Calculated properties

BeZn2Se3 [P3m1]; DFT-r2SCAN; bulk modulus: 69 GPa
ordered W1.5Mo1.5Al [Pmm2, #25]; DFT-r2SCAN; bulk modulus: 253 GPa
ZrPdHg2 [P4/mmm, #123]; DFT-PBEsol; bulk modulus: 125 GPa
BeZn3SeS3 [R3m, #160]; DFT-PBEsol; bulk modulus: 79 GPa